First-principles data

bare W(110), tricarbonyl(cycloheptatriene)molybdenum adsorbed on a full inhibitor layer of pyridine (bound by pyridine → C5H4N* + ½ H2; 4.7 per nm²), 1.48 nm² cell by optB88-vdW//r²SCAN+rVV10 (remark: not checked against measurements) → adsorption energy of the intact molecule, negative when bound -0.76 eV
amorphous HfO2 with 6.7 OH per 100 Å² of surface, reaction O-H* + ZnEt2 → O-ZnEt* + C2H6 (ZnEt2 = diethylzinc) at a full inhibitor layer of butanethiol (bound by BuSH + OH* → C4H9S* + H2O; 3.3 per nm²), lateral cell area: 1.19 nm² by r²SCAN+rVV10 (remark: one patch of a glass that a learned potential made) → Bader charge of the reacting O atom at the transition state -1.30 e, Bader charge of the reacting H atom at the transition state 0.49 e, Bader charge of the reacting Zn atom at the transition state 0.88 e, Bader charge of the reacting C atom at the transition state -0.38 e
methylated a-SiO2 slab modeling SiOCH, bearing 2.8 Si-CH3 groups and 1.4 OH groups per nm², reaction O-H* + Ir(MeCp)(chd) → O-Ir(MeCp)(chd·H)* (Ir(MeCp)(chd) = (1,3-cyclohexadiene)(methylcyclopentadienyl)iridium), lateral cell area: 1.45 nm² by r²SCAN+rVV10 (remark: one patch of a glass that a learned potential made; the slab may have a lower form) → H–C bond length of the newly formed bond in the product 1.09 Å, Ir–O bond length of the newly formed bond in the product 2.06 Å
amorphous Si3N4 with 4.3 F and 4.3 NH per nm², reaction N-H* + Mo(PhEt)2 → N-Mo(PhEt)(PhEt·H)* (Mo(PhEt)2 = bis(ethylbenzene)molybdenum), 1.16 nm² cell by rev-vdW-DF2//r²SCAN+rVV10 (remark: r2SCAN+rVV10 missed its lab check on barriers; a lower path may exist; a structure isn't fully relaxed; its edge-sharing tetrahedra may be unusually reactive; one patch of a glass that a learned potential made; the slab has a lower form) → TS energy relative to separated reactants 1.18 eV